r2SCAN on HSE06 geometries predicts that a cadmium atom occupying a gallium lattice site adjacent to an indium atom occupying a gallium lattice site in GaN (charge 0, spin 1/2, about Cs symmetry, nucleus: Cd with 4 N at 2.14 to 2.25 Å, part of the defect, 2.25 Å from the atom with the most spin) (remark: the isotropic part lacks core polarization) has an isotropic ¹¹¹Cd hyperfine coupling a of 274 MHz and an axial ¹¹¹Cd hyperfine coupling b (A∥ = a + 2b) of -34.3 MHz.